Simulation summary

sodium lanthanum disulfide (NaLaS2) (I41/amd, tetragonal) / r2SCAN / share of the positive part of the expansion at 300 K that modes with a negative Grüneisen parameter cancel, by r2SCAN 1 %